First-principles data

1. ordered Hf0.5Zr0.5O2 (Pc), V(Hf)–V(O) center, polar orthorhombic phase, Hf and Zr in alternate (001) planes, charge -2, on the O site with 2 Hf at 2.04 to 2.13 Å and 1 Zr at 2.17 Å, atom: Hf with 6 O at 2.00 to 2.23 Å, 2.3 Å from the defect: HSE06 ΔSCF on r2SCAN geometries (remark: such values missed their lab check, which had only other elements; the frozen core may make Hf's shifts 10 to 20% too large) core-level Hf 4f binding-energy shift (relative to the perfect crystal) -0.15 eV
2. HfO2 (monoclinic, (001) orientation) on SiO2 (amorphous), Hf atom (bonded to 7 O at 2.05 to 2.23 Å; 6.3 Å into the monoclinic HfO2 from the interface) in a stack: PBEsol ΔSCF on HSE06 geometries (remark: atoms' shifts narrowly missed their lab check; one small model of the interface; the frozen core made Hf's shifts 21% too large in test molecules) core-level Hf 4f binding-energy shift (relative to the mean line inside the monoclinic HfO2) -0.07 eV, initial-state part of the Hf 4f shift (relative to the mean line inside the monoclinic HfO2) -0.08 eV, final-state (screening) part of the Hf 4f shift (relative to the mean line inside the monoclinic HfO2) 0.01 eV
3. amorphous Hf0.5Zr0.5O2 film on amorphous SiO2, Hf atom (bonded to 5 O at 1.98 to 2.14 Å; 0.9 Å into the amorphous Hf0.5Zr0.5O2 from the interface) in a stack: PBEsol ΔSCF on HSE06 geometries (remark: atoms' shifts narrowly missed their lab check; one small model of the interface; the frozen core made Hf's shifts 21% too large in test molecules) core-level Hf 4f binding-energy shift (relative to the mean line inside the amorphous Hf0.5Zr0.5O2) 0.18 eV, initial-state part of the Hf 4f shift (relative to the mean line inside the amorphous Hf0.5Zr0.5O2) -0.06 eV, final-state (screening) part of the Hf 4f shift (relative to the mean line inside the amorphous Hf0.5Zr0.5O2) 0.24 eV
4. amorphous HfO2 film on amorphous Al2O3, Hf atom (bonded to 5 O at 2.03 to 2.31 Å; 2.1 Å from the defect's centre; 2.8 Å into the amorphous HfO2 from the interface) at an O vacancy (charge -1; spin moment 1 μB; 1.7 Å into the amorphous HfO2 from the interface) in a stack: PBEsol ΔSCF on HSE06 geometries (remark: atoms' shifts narrowly missed their lab check; one small model of the interface; the mean of any spin-split line; includes a wider rearrangement of the stack; the frozen core made Hf's shifts 21% too large in test molecules) core-level Hf 4f binding-energy shift (relative to the mean line inside the amorphous HfO2 without the defect) -0.93 eV
5. monoclinic HfO2 (P21/c), Al on Hf's site, charge -1, atom: Hf with 7 O at 2.05 to 2.25 Å, 3.7 Å from the defect: PBEsol ΔSCF on r2SCAN geometries (remark: such values missed their lab check, which had only other elements; the frozen core may make Hf's shifts 10 to 20% too large) core-level Hf 4f binding-energy shift (relative to the perfect crystal) -0.38 eV
6. amorphous HfO2 film on amorphous In3GaZn2O8, Hf atom (bonded to 6 O at 1.98 to 2.22 Å; 5.5 Å into the amorphous HfO2 from the interface) in a stack: PBEsol ΔSCF on HSE06 geometries (remark: atoms' shifts narrowly missed their lab check; one small model of the interface; the frozen core made Hf's shifts 21% too large in test molecules) core-level Hf 4f binding-energy shift (relative to the mean line inside the amorphous HfO2) 0.01 eV, initial-state part of the Hf 4f shift (relative to the mean line inside the amorphous HfO2) -0.02 eV, final-state (screening) part of the Hf 4f shift (relative to the mean line inside the amorphous HfO2) 0.03 eV
7. HfO2 on Si(001), Hf atom (bonded to 5 O at 1.99 to 2.25 Å; 2.0 Å from the defect's centre; 2.7 Å into the amorphous HfO2 from the interface) at an O vacancy (charge 0; 4.2 Å into the amorphous HfO2 from the interface) in a stack: HSE06 ΔSCF (remark: atoms' shifts narrowly missed their lab check; one small model of the interface; the frozen core made Hf's shifts 21% too large in test molecules) core-level Hf 4f binding-energy shift (relative to the same atom without the defect) -0.71 eV
8. amorphous HfO2/monolayer WS2 stack, Hf atom (bonded to 7 O at 2.03 to 2.30 Å; 2.3 Å into the amorphous HfO2 from the interface) in a stack: r2SCAN ΔSCF on HSE06+D3(BJ) geometries (remark: atoms' shifts narrowly missed their lab check; one small model of the interface; the frozen core made Hf's shifts 21% too large in test molecules) core-level Hf 4f binding-energy shift (relative to the mean line inside the amorphous HfO2) 0.08 eV
9. stack of HfO2 (monoclinic, (010) orientation) between TiN(001) electrodes with its oxygen content raised by 3.7 atoms/nm², Hf atom (bonded to 5 O at 1.90 to 2.31 Å; 2.3 Å from the defect's centre; 3.0 Å into the monoclinic HfO2(010) from the electrode's outer plane) at an O vacancy (2.0 Å into the monoclinic HfO2(010) from the electrode's outer plane) in a stack: r2SCAN ΔSCF (remark: atoms' shifts narrowly missed their lab check; one small model of the interface; a lower structure may be missing; a final state screened by an electron from the metal, up to 1 eV under the poorly screened one; the shift's zero is unsure by a few tenths of an eV; the frozen core made Hf's shifts 21% too large in test molecules) core-level Hf 4f binding-energy shift (relative to the mean line 3 to 5.5 Å from the metal in the monoclinic HfO2(010) without the defect) -0.22 eV
10. amorphous HfO2 on amorphous InGaZn4O7, Hf atom (bonded to 6 O at 1.95 to 2.43 Å; 5.9 Å into the amorphous HfO2 from the interface) in a stack: r2SCAN ΔSCF on HSE06 geometries (remark: atoms' shifts narrowly missed their lab check; one small model of the interface; the frozen core made Hf's shifts 21% too large in test molecules) core-level Hf 4f binding-energy shift (relative to the mean line inside the amorphous HfO2) 0.27 eV
11. (001)Si/HfSiO4 structure, Hf atom (bonded to 6 O at 2.03 to 2.18 Å; 6.1 Å into the amorphous HfSiO4 from the interface) in a stack: PBEsol ΔSCF on HSE06 geometries (remark: atoms' shifts narrowly missed their lab check; one small model of the interface; a final state kept from drawing electrons into an empty level; the frozen core made Hf's shifts 21% too large in test molecules) core-level Hf 4f binding-energy shift (relative to the mean line inside the amorphous HfSiO4) 0.33 eV, initial-state part of the Hf 4f shift (relative to the mean line inside the amorphous HfSiO4) 0.32 eV, final-state (screening) part of the Hf 4f shift (relative to the mean line inside the amorphous HfSiO4) 0.01 eV